First-principles data

r2SCAN+rVV10 predicts that PdAs2F12 in P-1, no. 2 has a formation energy of -2.14 eV/atom.
DFT-r2SCAN gives Ta5Ru6Cu in Immm a formation energy of -0.38 eV/atom.
DFT-r2SCAN predicts that Cu3RhCa2 in Cm, no. 8 has a formation energy of -0.15 eV/atom.
DFT-PBEsol gives MoSc2 in P4/nmm, no. 129 a formation energy of 0.02 eV/atom.